wurtzite-structure GaN with 33.3% of its cation sites occupied by Sc, Ga32Sc16N48 SQS (one configuration), (0001) film strained biaxially by -1%, homogeneous +P to -P or reverse switching through the layered hexagonal structure by r²SCAN+rVV10 (remark: not checked against measurements) => ferroelectric switching barrier 380.7 meV per formula unit, ΔE(reversed − initial), same dopant site occupancy 0.6 meV per formula unit
tetragonal P42/nmc HfO2 with Ti substituting 12.5% of the cations, epitaxially strained to the (111) plane of the polar phase at -2% biaxial strain, in its own lowest-energy orientation, single Hf28Ti4O64 SQS by r²SCAN+rVV10 (remark: not checked against measurements; the tetragonal cell is distorted, and is tetragonal only on average; the atoms moved further after the cell was relaxed, which leaves some stress) => shortest edge length of the pseudo-cubic unit cell 5.015 Å, intermediate pseudocubic lattice parameter 5.023 Å, max(apc, bpc, cpc) 5.209 Å
GeHfNi (Pnma, no. 62), r2SCAN-relaxed structure, b < a < c by r²SCAN + Boltzmann transport with a constant mean free path (remark: not checked against measurements) => three-axis average of the transverse orbital MR at a field-mean free path product of 100 T nm 3.7 %, three-axis average of the transverse orbital MR at a field-mean free path product of 1000 T nm 120 %, three-axis-averaged longitudinal orbital magnetoresistance at Bλ = 100 T·nm 0.83 %, three-axis-averaged longitudinal orbital magnetoresistance at Bλ = 1000 T·nm 12 %
perovskite-structured SrTiO3, (110) film at +0.5% biaxial strain, space group Cc, pseudocubic axes a ≤ b, single domain at 0 K and fixed strain by DFT (LDA) (remark: the same calculation in r2SCAN+rVV10 missed its lab check; a very soft mode makes the permittivity uncertain normal to the film; functionals disagree over twofold along one direction; functionals disagree on how polar it is; the cell is polar, so this may be a frozen ferroelectric's response; its symmetry isn't settled; omits the quantum motion that keeps real SrTiO3 non-polar) => average total (electronic + ionic) dielectric constant 3100, static k value in the film thickness direction 4460, static dielectric tensor component εaa 3430, zero-frequency dielectric constant for E ∥ b 3510, total (ionic + electronic) dielectric constant in the c direction 2370
gas-phase dissociative ionization e⁻ + InMe2(nBu) → InMe(nBu)⁺ + CH3 + 2 e⁻ by B2GP-PLYP-D3(BJ)//ωB97X-D3(BJ) (remark: not checked against measurements) => thermochemical reaction threshold ΔE(0 K) 8.14 eV
rutile TiO2 with 4 Ce for Ti in 8 formula units, one quasi-random cell, stress-free, space group P1, the ideal rutile cell's axes a ≤ b, single domain at 0 K and fixed strain by r²SCAN+rVV10 with PBEsol's Born charges and ε∞ (remark: this method missed its lab check; the rutile cell is partly reconstructed; the cell is polar, so this may be a frozen ferroelectric's response; undoped rutile TiO2 comes out much too soft) => average total (electronic + ionic) dielectric constant 35.8, static dielectric tensor component εaa 33.8, zero-frequency dielectric constant for E ∥ b 33.6, total (ionic + electronic) dielectric constant in the c direction 39.9
amorphous InGaZnO4 cooled from the melt at 3 K/ps, Ga atom (neighbours O at 1.81, 1.93, 1.97, 1.98 and 2.00 Å; nearest metal Zn at 3.09 Å; 3.71 Å from the defect) at interstitial H (charge +1; as a hydroxyl; nearest metals Zn at 2.4 Å, Zn at 2.5 Å, In at 2.7 Å, Ga at 2.7 Å and Zn at 2.8 Å) by DFT (r2SCAN) (remark: such values missed their lab check; a learned potential made the glass; includes a lasting rearrangement of the glass) => C_Q(⁷¹Ga) -3.2 MHz, quadrupole asymmetry parameter η 0.86
wurtzite-structure GaN with 16.7% of its cation sites occupied by Y, Ga40Y8N48 SQS (one configuration), (0001) film strained biaxially by -2%, homogeneous +P to -P or reverse switching through the layered hexagonal structure by DFT (PBEsol) (remark: the same calculation in r2SCAN+rVV10 missed its lab check; real films switch at far lower fields) => Ec,int from the path's maximum slope, forward direction 43.2 MV/cm, intrinsic coercive field from the maximum slope of the switching path, backward 41.6 MV/cm
gaseous BHI, name: hydridoiodoboron by B2GP-PLYP-D3(BJ)//ωB97X-D3(BJ) => adiabatic IE 7.23 eV
Si (Fd-3m, no. 227), uniaxial deformation normal to the (110) planes, Poisson effect suppressed by DFT (PBEsol) => true tensile stress at 1.2% strain 2.13 GPa, true tensile stress at 3% strain 5.09 GPa, true tensile stress at 6% strain 9.50 GPa, true tensile stress at 9% strain 13.1 GPa, true tensile stress at 12% strain 16.1 GPa, true tensile stress at 15% strain 18.4 GPa
alpha-Al2O3, Ba_Al, net charge -1, off-centre Ba in the optimised geometry by PBEsol (partly with r²SCAN force constants) + T-matrix (remark: not checked against measurements; the defect's scattering is probably a little low; a weak resonance can come from the cell's size) => resonance frequency for phonon scattering 3.7 THz
α-cristobalite SiO2(101) with 4.9 single silanols per nm², C atom (in a molecule with no bond to the surface; bonded to 2 H, O and C; one of 4 alike) of intact adsorbed Si(OEt)4, coverage 0.61 per nm² by HSE06 ΔSCF on r²SCAN+rVV10 geometries (remark: its lab check passed, but had no case like this) => C 1s BE (vs. E_vac of the adsorbate-free surface, one-point calibration to experiment) 292.49 eV
reaction IrCl(CO)3(g) + 1/2 H2(g) → Ir(s) + 3 CO(g) + HCl(g) by ωB97M(2) with measured sublimation enthalpies (remark: the same calculation in ωB97M-V missed its lab check) => ΔH_298K for the reaction 1.80 eV
unsupported (101) nanosheet comprising 8 cationic layers of orthorhombic Pca21-ZrO2, P ∥ c, 5 H2O(ads) per face, 37 Å² cell by r²SCAN+rVV10 (remark: not checked against measurements; it may have no barrier to the lower form; only metastable) => average bond length d_avg in cation layer 1 counted from the face on the positive side of the polarization 2.133 Å, average bond length d_avg in cation layer 2 counted from the face on the positive side of the polarization 2.136 Å, average bond length d_avg in cation layer 3 counted from the face on the positive side of the polarization 2.143 Å, average bond length d_avg in cation layer 4 counted from the face on the positive side of the polarization 2.131 Å, average bond length d_avg in cation layer 5 counted from the face on the positive side of the polarization 2.136 Å, average bond length d_avg in cation layer 6 counted from the face on the positive side of the polarization 2.134 Å
zinc-blende Ge0.5Si0.5 (F-43m, no. 216), H_i by DFT (r2SCAN) => nearest-neighbour H–Si distance, charge state +1 1.53 Å, nearest-neighbour H–Si distance, charge state -1 1.60 Å
clean W(110), full inhibitor layer of C6H6 (bound by C6H6 → C6H5* + ½ H2), in-plane cell area 1.48 nm², areal density of 2.7 molecules/nm² by r²SCAN+rVV10 => average C-W bond length to the surface 2.38 Å, mean charge of a molecule's largest adsorbed fragment from Bader analysis -1.50 e, inhibitor-induced change in the dipole moment of the cell, relative to the uninhibited surface, positive if its positive end points away from the surface 1.20 e Å
Mo3Si film grown by thermal ALD from sequential MoCl4 and SiH3Cl exposures, in that order, on Si-terminated Mo3Si(110), doses: 10 Pa for 2 s then 100 Pa for 10 s, with 5 s purges by a mean-field microkinetic model on rev-vdW-DF2 (worse than guessing on published processes) (remark: this model missed its lab check; some by-products' volatility is assumed; self-limited growth, off the film's composition) => net Mo GPC at 100 °C 2.7 atoms/nm², net Si GPC at 100 °C 5.4 atoms/nm²
CO2 adsorbed on the fluorinated m-HfO2(-111) surface with a surface F density of 18.3 nm⁻², 0.76 intact molecules per nm² by ωB97M-V//r²SCAN+rVV10 (remark: not checked against measurements; the surface is metastable, as it has a lower form) => E_slab+ads − E_slab − E_ads,free -0.39 eV
rutile O2Sn, vacancy-assisted diffusion of substitutional Si on Sn sites, path: the lowest for long-range travel along one line, charge -4 by DFT (r2SCAN) (remark: not checked against measurements) => activation barrier for hopping 2.37 eV
Ge (Fd-3m) with Sb on 0.781% of the Ge sites (3.4×10²⁰ cm⁻³), periodic array of neutral dopants, at the undoped r2SCAN lattice, no spin-orbit coupling, conduction band edge taken at L by HSE06 on r²SCAN geometries (remark: not checked against measurements) => VBM shift upon doping, with host-core alignment -0.030 eV, valence-band-edge spectral weight after doping 100 %, Sb contribution to the valence band maximum 1.0 %, change in CBM energy due to doping, with the host atom cores as reference -0.045 eV, unfolded spectral weight of the conduction band minimum 99 %, CBM weight on Sb 1.6 %
gas-phase dissociation Mg(NMe2)(OH)⁺ → Mg(OH)⁺ + NMe2 by ωB97M-V//ωB97X-D3(BJ) (remark: not checked against measurements; a structure keeps a stray imaginary mode) => 0 K dissociation energy 2.88 eV
Mo(C6H6)(CO)3* dissociation into Mo(C6H6)(CO)2* and CO* on O-precovered Mo(110) (11.4 O/nm²), cell cross-section 1.75 nm^2 by harmonic transition-state theory on RPBE//rev-vdW-DF2 (remark: the layer has a lower arrangement that the search missed; the layer rearranges into a higher form than its reference, and a lower one may exist) => log10 of the unblocked reaction probability per gas-surface encounter at 300 °C (no blocking by the layer) -23.3
β-N4Si3 (P6_3/m, no. 176), C_Si–H_i, net spin moment: 1 μB for charge -2, 0 μB for charge -3, metastable defect configuration for charge -2 by HSE06 + one-dimensional multiphonon theory (remark: one charge is never the lowest (negative U); the carrier changes its orbital on the way; the repulsion is overstated; depends on where the coupling is taken; such values missed their lab check badly, and real capture can be far faster) => direct multiphonon-emission cross section for conduction-band electron capture at 300 K, q = -2 2.3e-21 cm², direct multiphonon-emission cross section for conduction-band electron capture at 150 K, q = -2 3.7e-23 cm², direct multiphonon-emission cross section for conduction-band electron capture at 450 K, q = -2 1.7e-20 cm², electron trapping coefficient at 300 K via direct multiphonon emission, trap charge state -2 prior to capture 3.2e-14 cm³/s, thermal activation energy of σn near 300 K, electron capture at q = -2 0.14 eV
Al(N(CH3)2)3Cl* on Al3Sc(111) with mixed Al/Sc termination by rev-vdW-DF2 (remark: this method missed its lab check) => ΔEf (vs. Al(s), CH4(g), NH3(g), HCl(g), H2(g)) 1.19 eV
near-interfacial V_O defect with one F atom added, a-SiO2 on a-InGaZnO4, model #2, distance from interface 2 into the amorphous InGaZnO4: 3.4 Å by HISS (remark: one site in one model; includes a wider rearrangement of the stack; a lower structure may be missing; not checked against measurements) => reaction energy of passivation with F2 as the atomic reservoir, EF at midgap of amorphous InGaZnO4 (negative if exothermic) -4.10 eV, reaction energy of passivation by HF with release of 1/2 H2, Fermi level at midgap of amorphous InGaZnO4 (negative = exothermic) -1.06 eV
a shorted capacitor of polar (Pca21) Hf0.5Zr0.5O2 (001) on Ti-ended TiN(111) and under W(110), 8 cation planes thick, ordered alloy, rock-salt TiN and bcc W strained to fit the film, abrupt single-domain model, polarization counted from cubic fluorite, polarized toward the top interface by PBEsol on r²SCAN+rVV10 geometries (remark: not checked against measurements) => electric field across the film thickness (negative when opposing the polarisation) 3.9 MV/cm
a-InGaZnO (In:Ga:Zn = 2:1:2), Zn atom (neighbours O at 1.91, 2.04 and 2.04 Å; H at 1.71 Å; nearest metal Zn at 2.78 Å; 1.71 Å from the defect) at an O vacancy holding two H (charge +2; as one H on metal and a hydroxyl; the missing O was bonded to 1 In, 1 Ga and 2 Zn; nearest metals Zn at 1.8 Å, Zn at 2.0 Å, Ga at 2.2 Å, In at 2.9 Å and Zn at 3.3 Å) by DFT (r2SCAN) (remark: such values missed their lab check; a learned potential made the glass) => QCC C_Q for Zn-67 21.2 MHz, quadrupole asymmetry parameter η 0.71
Tl interstitial in a-SiO2, charge state +1, EF at midgap, averaged over the lowest-energy site of each cell by DFT (r2SCAN) (remark: not checked against measurements; a learned potential made the glass) => dissolution energy relative to bulk Tl -0.13 eV, solution energy (atomic Tl reference) -2.21 eV
SiH3(NMe2) adsorbed on bare InP(110), 0.68 intact molecules per nm² by rev-vdW-DF2//r²SCAN+rVV10 (remark: the same calculation in r2SCAN+rVV10 missed its lab check) => E_slab+ads − E_slab − E_ads,free -0.88 eV
amorphous Ga-Zn oxide (Ga:Zn = 1:1), Zn atom (neighbours O at 1.95, 2.00 and 2.21 Å; H at 1.58 Å; nearest metal Ga at 3.11 Å; 1.58 Å from the defect) at interstitial H (charge -1; as H on metal; nearest metals Zn at 1.6 Å, Ga at 2.2 Å, Ga at 2.4 Å, Ga at 2.9 Å and Ga at 3.0 Å) by DFT (r2SCAN) (remark: such values missed their lab check; a learned potential made the glass; usually not the lowest form at this charge) => QCC C_Q for Zn-67 29.2 MHz, quadrupole asymmetry parameter η 0.84
cleavage of the Ge–O bond by HF in water for the GeCl3-OGeH3 cluster model of GeO2, with 3 extra explicit water molecules and 1 M etchant, via an associative route by ωB97M-V/SMD//B3LYP-D4 (remark: this method missed its lab check) => G_rel of the reactant complex (RC) at 25 °C, with the infinitely separated reactants set to zero 34.1 kJ mol⁻¹, Gibbs activation energy ΔG‡ of TS1 measured from the separate reactants (2 H transfers with formation of the Ge-F bond, 25 °C) 40.3 kJ mol⁻¹, Gibbs free energy at 25 °C of adduct intermediate Int1 referenced to the infinitely separated reactants 18.7 kJ mol⁻¹, G(TS2) − G(separated reactants) for the Ge–O bond-forming and H-transfer step at 25 °C 40.0 kJ mol⁻¹, Gibbs free energy of the second intermediate (adduct) relative to the separated reactants at 25 °C 2.3 kJ mol⁻¹, relative Gibbs energy of TS3 (Ge-O scission and H transfer, 25 °C, separated reactants = 0) 42.9 kJ mol⁻¹
amorphous In-Ga-Zn oxide (In:Ga:Zn = 3:1:2), O atom (bonded to 1 In, 1 Ga and 1 Zn; 3.81 Å from the defect) at interstitial H (charge -1; as H on metal; nearest metals Zn at 1.7 Å, In at 2.0 Å, Ga at 2.9 Å, Zn at 2.9 Å and Zn at 3.2 Å) by HSE06 on r²SCAN geometries (remark: such values missed their lab check; a learned potential made the glass; usually not the lowest form at this charge) => ¹⁷O NMR quadrupolar coupling parameter C_Q 4.75 MHz